Calculations on ordered Sn0.875Ge1.125O3 (space group R3) with DFT (r2SCAN) yield a formation energy of -1.65 eV per atom.